First-principles data

* Sc2RhSi (Amm2): r²SCAN shear modulus 42.2 GPa, Young's modulus 112 GPa, Poisson ratio 0.32, density 5.10 g/cm³, hydrostatic bulk modulus 97.4 GPa, universal anisotropy index 2.4